Computed values

crystal & symmetry & theory & near-Fermi-level density of states (DOS, window half-width ≈ 0.4 eV) [states/eV per atom] \\
\hline
AlZr4C2Sb & No. 187 & optB88-vdW & 0.426 \\